Calculated properties

[GGA-PBEsol] MnFePtNi (Pmmm), -3% uniaxial strain along [001]: D(E) averaged from about 0.4 eV below to about 0.4 eV above E_F = 0.925 states/eV per atom, max. atomic spin moment m_s = 3.094 μB, energy relative to the unstrained structure = 7.079 meV/atom, uniaxial stress (+ tensile, − compressive) = -5.788 GPa
[optB88-vdW] HfZr2N3 (C2/m): D(E) averaged from about 0.4 eV below to about 0.4 eV above E_F = 0.313 states/eV per atom
[r²SCAN] NbW2MoSe8 (P-6m2): D(E) averaged from about 0.4 eV below to about 0.4 eV above E_F = 0.204 states/eV per atom
[r2SCAN+rVV10] Nb2WMoS8 (P-6m2) (remark: doubtful): D(E) averaged from about 0.4 eV below to about 0.4 eV above E_F = 0.345 states/eV per atom
[LDA] CaHfCo5Ni5 (Cmm2), uniaxially strained by -2.4% along [010]: D(E) averaged from about 0.4 eV below to about 0.4 eV above E_F = 1.352 states/eV per atom, spin polarization ratio near the Fermi energy = -42.01 %, max. atomic spin moment m_s = 1.319 μB, energy relative to the unstrained structure = 5.109 meV/atom, uniaxial stress (+ tensile, − compressive) = -5.353 GPa
[rSCAN] MnFe2 (C2/m), uniaxially strained by -2.25% along [100] (remark: doubtful): D(E) averaged from about 0.4 eV below to about 0.4 eV above E_F = 0.868 states/eV per atom, max. atomic spin moment m_s = 2.171 μB
[GGA-PBEsol] Ti8Al4CN3 (P-3m1), biaxially strained by +2% in the (0001) plane: D(E) averaged from about 0.4 eV below to about 0.4 eV above E_F = 0.455 states/eV per atom, energy relative to the unstrained structure = 9.988 meV/atom, average of the two in-plane principal stresses (tension taken as positive) = 6.088 GPa
[SCAN] Ta5V2C6Si (R3m): D(E) averaged from about 0.4 eV below to about 0.4 eV above E_F = 0.446 states/eV per atom
[r²SCAN] TiCrO4 (Pmn21), +1.5% shear strain between [010] and [001]: D(E) averaged from about 0.4 eV below to about 0.4 eV above E_F = 0.158 states/eV per atom, spin polarization ratio near the Fermi energy = 100 %, max. atomic spin moment m_s = 1.757 μB
[GGA-PBE] Mo3ReS5Se3 (P3m1), +0.8% biaxial strain in the (0001) plane: D(E) averaged from about 0.4 eV below to about 0.4 eV above E_F = 0.241 states/eV per atom, spin polarization ratio near the Fermi energy = 17.28 %, max. atomic spin moment m_s = 0.378 μB
[rev-vdW-DF2] ScB2N3 (P6_3/mmc), same cell size and shape as AlB2N3: D(E) averaged from about 0.4 eV below to about 0.4 eV above E_F = 0.236 states/eV per atom
[r²SCAN] ferrosoferric oxide (F-43m): D(E) averaged from about 0.4 eV below to about 0.4 eV above E_F = 0.418 states/eV per atom, spin polarization ratio near the Fermi energy = -95.03 %, max. atomic spin moment m_s = 3.995 μB [lab value: Fe3O4 (Fd-3m): ordered moment = 4 μB (powder, for Fe, 298 K, A (tetrahedral) site, room temperature uncertain)]
[GGA-PBEsol] Co3Zn2 (R-3m), ISPIN = 1: D(E) averaged from about 0.4 eV below to about 0.4 eV above E_F = 1.560 states/eV per atom
[r²SCAN] Mo3C2 (Pnma), same cell size and shape as Cr3C2: D(E) averaged from about 0.4 eV below to about 0.4 eV above E_F = 0.351 states/eV per atom
[PBE+D3(BJ)] FeZnAsCl (Cm), biaxially strained by -1.2% in the (001) plane (remark: doubtful): D(E) averaged from about 0.4 eV below to about 0.4 eV above E_F = 0.715 states/eV per atom
[rev-vdW-DF2] VGe2Sb (P3m1), at p = 6 GPa: D(E) averaged from about 0.4 eV below to about 0.4 eV above E_F = 0.732 states/eV per atom
[r2SCAN+rVV10] WMo2VTe8 (Pm): D(E) averaged from about 0.4 eV below to about 0.4 eV above E_F = 0.357 states/eV per atom
[LDA] Pd2TeSeS2 (P2_1), at p = 8 GPa: D(E) averaged from about 0.4 eV below to about 0.4 eV above E_F = 0.549 states/eV per atom
[GGA-PBEsol] WPtS2Se2 (Imm2): D(E) averaged from about 0.4 eV below to about 0.4 eV above E_F = 0.495 states/eV per atom
[GGA-PBE] K3BiNb2O9 (P4mm), biaxially strained by +1.2% in the (001) plane: D(E) averaged from about 0.4 eV below to about 0.4 eV above E_F = 0.165 states/eV per atom, average of the two in-plane principal stresses (tension taken as positive) = 3.832 GPa
[AM05] Zn2Mn2N (Cmmm): D(E) averaged from about 0.4 eV below to about 0.4 eV above E_F = 0.647 states/eV per atom, max. atomic spin moment m_s = 3.727 μB
[r²SCAN] NbZr3O8 (Pmmm) (remark: doubtful): D(E) averaged from about 0.4 eV below to about 0.4 eV above E_F = 0.330 states/eV per atom
[rev-vdW-DF2] NbSi3C2Ge2 (P3m1), on the lattice of PbSi3C2Ge2: D(E) averaged from about 0.4 eV below to about 0.4 eV above E_F = 0.433 states/eV per atom
[GGA-PBE] Be12Ti (I4/mmm): D(E) averaged from about 0.4 eV below to about 0.4 eV above E_F = 0.207 states/eV per atom